Computed values

[r²SCAN+rVV10] PdThN (space group P4/nmm, #129): net transport spin polarization along the majority-spin direction = 0.0 %, RMS Fermi velocity v_F,rms = 7.41 10⁵ m/s, minimum plasma energy ħω_p over all directions = 0.73 eV, ρλ product = 25.0 10⁻¹⁶ Ω m², resistivity–mean free path product along the most favorable axis = 16.9 10⁻¹⁶ Ω m², ρ × λ (worst-case axis) = 750.0 10⁻¹⁶ Ω m²
[r²SCAN+rVV10] Li2Ba4Cd3As6 (space group Cmcm, #63): average volume per atom = 26.7 Å³/atom